Calculated properties

Crystal; Case; Theory; Remark; Result
Si(111), with one Cl on each top Si atom; recoil ejection of SiCl from the surface, kick along the outward normal to the group SiCl as a whole, which has 3 Si-Si bonds to the surface and whose Si lies 2.06 Å below the highest atom, 1.15 nm² cell at 0 K; HSE06 on r2SCAN geometries; the same calculation in r2SCAN missed its lab check on differences between elements' cohesive energies; single-point removal energy of neutral SiCl with no geometry optimization 6.22 eV
adsorbate-free Si₀.₅Ge₀.₅(100) with p(2×2) dimer buckling; recoil ejection of Ge from the surface, kick along the outward normal to the Ge atom, which has 2 Ge-Ge and 1 Ge-Si bonds to the surface and is outermost, 1.22 nm² cell at 0 K; r²SCAN; not checked against measurements; rigid dissociation energy for loss of neutral Ge (no atoms relaxed) 5.47 eV
α-quartz SiO2(0001) with 9.7 geminal silanols per nm²; recoil ejection of OH from the surface, kick along the outward normal to the group OH as a whole, which has 1 O-Si bond to the surface and whose O lies 0.01 Å below the highest atom, 1.44 nm² cell at 0 K; r²SCAN; not checked against measurements; single-point removal energy of neutral OH with no geometry optimization 6.36 eV
β-Si₃N₄(0001) with surface densities of 6.0 nm⁻² for NH₂ and 6.0 nm⁻² for NH; recoil ejection of NH2 from the surface, kick along the outward normal to the group NH2 as a whole, which has 1 N-Si bond to the surface and whose N lies 0.86 Å below the highest atom, 1.50 nm² cell at 0 K; r2SCAN+rVV10 on r2SCAN geometries; not checked against measurements; single-point removal energy of neutral NH₂ with no geometry optimization 4.91 eV